Simulation summary

Calculations on the tetragonal Cu2MgSiSe4(110) surface [I-4, #82] with r²SCAN+rVV10 yield a surface energy σ of 0.74 J/m^2.
Calculations on the (112) surface of La2MgRh4Ge3 [P-4m2] with r2SCAN yield a surface energy σ of 1.19 J/m^2.
Calculations on the trigonal BaMg2Sb2(20-21) surface [P-3m1, #164] with r2SCAN yield a surface energy σ of 0.53 J/m^2.
Calculations on the orthorhombic CaHf4N6(130) surface [Cmcm, #63] with r2SCAN yield a surface energy σ of 1.55 J/m^2.
With r²SCAN+rVV10, we obtain for the (100) surface of GaTi3N4 [Pm-3m] a surface energy σ of 1.42 J/m^2.
Calculations on the monoclinic Ca2Zr3O8(31-1) surface [C2/m, #12] with r2SCAN yield a surface energy σ of 0.91 J/m^2.
Calculations on the tetragonal Hg4Te3Se(103) surface [I-42m, #121] with r²SCAN+rVV10 yield a surface energy σ of 0.32 J/m^2.
With r2SCAN, we obtain for the tetragonal MgBeO2(101) surface [I-42d, #122] a surface energy σ of 1.63 J/m^2.